Computed values

Si(001)-(2×1) surface terminated with hydrogen except at the reaction site, those unreacted Si-H bonds that were held in place (14 per cell) around the step GeH3* → GeH* + H2(g) (at the two atoms of one dimer (Ge-GeH3 and Ge-H)), 2.4 nm² surface cell
functional: finite-field PBEsol
remark: not checked against measurements; each bond is taken as a local mode
total IR int. of their str. modes (before step, out-of-plane E-field): 165 km/mol

H-covered 3C-SiC(001) 2×1 surface, reaction NH3(g) + H* → NH2* + H2(g) (exchange with a surface group; the two bonds swap partners) at a surface Si atom, 1.52 nm² supercell
functional: r2SCAN+rVV10
ZPE contribution to the surface reaction barrier E_a, referenced to the adsorbed reactant: -0.04 eV
ZPE correction to the transition state energy, referenced to the separated reactants: 0.02 eV
zero-point correction to E_ads before reaction: 0.06 eV
difference in zero-point energy between the separated products and the separated reactants (products minus reactants): -0.19 eV